compound & case & method & remark & initial-state Ga 1s binding-energy shift (relative to its element's mean in the defect-free film) [eV] & initial-state Ga 1s binding-energy shift (relative to the same atom without the defect) [eV] \\
\hline
amorphous phase of In-Ga-Zn-O with 1:2:1 cation stoichiometry & Ga atom (bonded to 4 O; 3.60 Å from the defect) at interstitial H (charge -1; as H on metal; nearest metals Zn at 1.5 Å, Ga at 2.1 Å, In at 3.3 Å, Zn at 3.4 Å and Ga at 3.5 Å) & r²SCAN & not checked against measurements; a learned potential made the glass; usually not the lowest form at this charge; includes a lasting rearrangement of the glass; without the cell's charged background, about 0.2 eV higher per unit of positive charge; with the core hole its sign may differ & -0.06 & 0.20 \\